Crystal; Space group; Theory; Enthalpy of formation [eV per atom]
monoclinic Ca2N3PSnZr; Pm, no. 6; r²SCAN; -0.94
CaPdF5; Immm; r²SCAN; -2.62
rhombohedral Al3Pt3Ti2; R-3m, no. 166; PET-OMat-S (machine-learned potential); -0.73
orthorhombic IrSiTa; Pnma, no. 62; GGA-PBEsol; -0.86